First-principles data

Compound  Space group  Case  Method  Remark  Result
TaCo₃Ga₂  #164  -  r2SCAN+SOC  -  magnetic anisotropy constant K -0.22 MJ/m³; magneto-crystalline anisotropy energy E_MCA -0.034 meV per magnetic atom
V₂MoAl  #131  -  r2SCAN  -  A^U 0.88
Ca₃ZrSi₂O₉  #14  cobalt dopant on a zirconium site (Co_{Zr}), growth conditions giving the lowest defect formation energy  r2SCAN with HSE06 band edges  -  formation energy (EF = Eg/2) 0.83 eV
Zr5Ir3  P63/mcm  -  r2SCAN  -  lowest plasmon energy 13.11 eV; bandwidth of hyperbolic dispersion 0.00 eV
PtTeSe₄  #12  platinum self-interstitial (Ptᵢ), growth conditions giving the lowest defect formation energy  r2SCAN+rVV10 with HSE06 band edges  further charges may be stable  formation energy in the +2 charge state with the Fermi level at the valence band maximum 1.25 eV; formation energy in the +1 charge state with the Fermi level at the valence band maximum 1.66 eV; formation energy in the 0 charge state with the Fermi level at the valence band maximum 2.08 eV
B19 TiPt  #51  -  PBE0  -  heat of formation -1.0 eV/atom
Ag₃SnP₇  #11  -  r2SCAN+SOC  The undoped crystal's own electrons and holes change the coefficient by 10 μV/K or more up to 10¹⁸ per cm³ at 600 K and up to 10¹⁹ at 900 K, and the second set's often at heavier doping and lower temperature too. Those values hang on the gap, and on giving electrons and holes the same relaxation time. r2SCAN usually makes a gap too narrow. HSE06 gives these bands a gap of 1.09 eV  relaxation-time-normalized conductivity at room temperature (undoped, third-highest principal value) 1.4e-06 ×10¹⁸ per Ω m s
Ni₂Pt₅Cu₂  #12  -  r2SCAN  -  asymmetry parameter of the electric field gradient at Ni 0.41